Computed values

formula & symmetry & system & functional & density of states within about 0.4 eV of the Fermi level [states/eV per atom] \\
\hline
Ca3Ag8Ga & Cm & neutral Ga-on-Ca antisite (next to 12 Ag and 4 Ca), 36-atom cell & DFT (LDA) & 0.422 \\
Ta$_{4}$AlC$_{3}$ MAX phase & - & Cl atom occupying a C lattice site (site 1 of 2), Cl doping level: 4.17% & DFT-HSE06 & 0.263 \\
Y2Sn3Sb & I41/amd & - & DFT-HSE06 & 0.306 \\
Zr2Nb2Pd & I4/mmm & neutral Zr vacancy, 25-atom cell & DFT-r2SCAN & 0.901 \\